DFT results

| Crystal | Space group | Theory | Remark | Result |
|---|---|---|---|---|
| Sn2PtPdS8 | P-1 | r2SCAN+D3(BJ) | - | orientationally averaged effective hole mass (harmonic average) 0.654 m0; isotropic shear modulus μ (Hill approximation) 28.80 GPa; Hill-averaged Young's modulus 71.54 GPa; formation energy referenced to the C2/m phases of PdSnS4 and PtSnS4 0.062 meV/atom; Poisson's ratio from the Hill-averaged bulk and shear moduli 0.242 |
| Zn5Co6Hf | Cmmm | PBEsol | - | volume 12 A^3/atom |
| VMo4Ge3 | I4/mcm | vdW-DF3-opt1 | doubtful: it includes the strain energy of another functional's geometry | formation energy per atom -0.2 eV per atom |
| La8Ge3Se5 | R-3m | LDA | - | N(E) within ~0.4 eV of EF 0.304 states/eV per atom |